DFT results

Within r²SCAN+rVV10, PtS2 in P63mc is found to have an E_f of -0.4 eV atom⁻¹. Experimentally, PtS2 (P-3m1) has a formation enthalpy of -108.8 kJ/mol.

GaSbS in Pnma was studied in r²SCAN+rVV10, where its E_f equals -0.5 eV atom⁻¹.

Rh2B in No. 136 was studied in HSE, where its E_f equals -0.3 eV atom⁻¹.

Within r²SCAN, NdAg3As in P4/nmm is found to have an E_f of -0.5 eV atom⁻¹.